First-principles data

Q: What does r²SCAN give for the (110) surface of Ti8Co15Si8 (space group F-43m)?
A: The E_surf is 2.38 J m⁻².

Q: What does r²SCAN give for BBe₆N₄ (space group P3̄m1)?
A: The mass per unit volume is 2.68 g/cm3, the energy above the lowest-energy combination of other phases is 215 meV atom⁻¹, the cohesive energy (E_coh) is 5.28 eV/atom and the density of states at the Fermi level is 0.05 per eV per atom.